First-principles data

| crystal | space group | case | functional | lowest zone-centre optic mode frequency (negative when imaginary) [cm-1] | mean electronic dielectric constant ε_∞ | zero-frequency electronic refractive index (directional average) |
|---|---|---|---|---|---|---|
| Cs2LiTlCl6 | Fm-3m | +1% biaxial strain in the (001) plane | r2SCAN | 45.09 | 3.169 | 1.780 |